Task: estimate the B2GP-PLYP-D3(BJ)//ωB97X-D3(BJ) result for the gas-phase ion-pair formation e⁻ + HfMeF3 → HfMeF2⁺ + F⁻ + e⁻ (remark: not checked against measurements).
Answer: thermodynamic threshold (T = 0 K) 11.06 eV

Task: estimate the optB88-vdW//r²SCAN+rVV10 result for the reaction C4H11OSi* → CH3* + C3H8OSi* at a full inhibitor layer of methoxytrimethylsilane (bound by SiMe3(OMe) → SiC4H11O* + ½ H2; 2.7 per nm²) on clean (110) facet of W (1.48 nm² cell) (remark: r2SCAN+rVV10 missed its lab check on layers' densities and losses; a product that is written as adsorbed lies loose; other bonds change too; some of the layer's molecules broke further as it was packed; the products may lie far above their lowest places).
Answer: reaction energy ΔE, products in the adsorbed state 0.36 eV

Q: What does unimolecular rate theory on ωB97M(2)//PBE0-D3(BJ) give for gaseous IrF6 (10 Pa in 100 Pa of N2) (remark: the same calculation in ωB97M-V missed its lab check on main-group rates)?
A: The log10(k_max / s⁻¹) for total one-step unimolecular decomposition at 100 °C, with k_max an upper bound is -22.5, the log10(k_max / s⁻¹) for total one-step unimolecular decomposition at 200 °C, with k_max an upper bound is -13.8, the log10(k_max / s⁻¹) for total one-step unimolecular decomposition at 300 °C, with k_max an upper bound is -8.3, the log10(k_max / s⁻¹) for total one-step unimolecular decomposition at 400 °C, with k_max an upper bound is -4.7 and the temperature at which the maximum estimate of the total one-step unimolecular dissociation rate reaches 0.01 s⁻¹ is 515 °C.

Task: estimate the B3LYP-D4/C-PCM result for the aqueous cleavage of the Al-O bond of Al(OH)2(H2O)-OAl(OH)2(H2O) (a cluster model of Al2O3) by HCl (3 further explicit waters, etchant at 1 mol/L, its parts already together, a path on which the metal first binds the new group) (remark: this method missed its lab check; the metal has fewer neighbors than in many solids, so may react far more easily than its film; the metal may hold too few waters; ωB97M-V's barriers on metals are below measured ones; forms with a further bridge, which can be much lower, were left out).
Answer: increase in Gibbs energy at 25 °C across the pair of points setting the barrier in ωB97M-V 55.3 kJ mol⁻¹

Task: estimate the rev-vdW-DF2 result for the C2H5 + O → CH3CH + OH reaction with all species adsorbed on Cu(111) (remark: this method missed its lab check).
Answer: activation barrier from reactants adsorbed at infinite separation 1.08 eV

Task: estimate the scalar-relativistic Hartree-Fock result for the Lu–Pt pair (neutral atoms, isolated) (lowest electronic state found, spin-unrestricted) (remark: unlike r2SCAN's).
Answer: N↑ − N↓ at 0.6 Å separation 3, N↑ − N↓ at 1 Å separation 3, N↑ − N↓ at 1.1 Å separation 3 and N↑ − N↓ at 1.2 Å separation 3

Q: What does HSE06 on r²SCAN geometries give for a Ga atom (bonded to 4 O; 3.48 Å from the defect) at an O vacancy holding two H (charge +2; as one H on metal and a hydroxyl; the missing O was bonded to 1 In, 1 Ga and 2 Zn; nearest metals Zn at 1.7 Å, Ga at 2.0 Å, Zn at 2.1 Å, In at 3.0 Å and Ga at 3.4 Å) in a-In–Ga–Zn–O with cation ratio In:Ga:Zn = 3:1:2 (remark: such values missed their lab check; a learned potential made the glass; includes a lasting rearrangement of the glass)?
A: The ⁷¹Ga quadrupolar coupling constant C_Q is 23.9 MHz.

Task: estimate the DFT (LDA) result for polar orthorhombic (Pca21) Hf0.5Zr0.5O2 with Y on 6.25% of the cation sites and compensating vacancies on 1.56% of the O sites ((111) film at +2% biaxial strain, one quasi-random Hf15Zr15Y2O63 cell, single domain, axis 1 the long one and 3 along the polarization as counted from fluorite) (remark: not checked against measurements).
Answer: piezoelectric coefficient e33 -1.25 C/m², piezoelectric coefficient e31 -1.31 C/m², piezoelectric coefficient e32 -1.57 C/m², piezoelectric coefficient e15 -0.15 C/m² and piezoelectric coefficient e24 0.81 C/m²